Simulation summary

adsorbed CH3O on Ir(211) with preadsorbed CO at 9.1 per nm², lateral cell area: 1.09 nm²; rev-vdW-DF2; shortest bond from adsorbate O to surface Ir 2.09 Å; longest C-H bond length within the adsorbate 1.10 Å; C-O bond length within the adsorbate 1.44 Å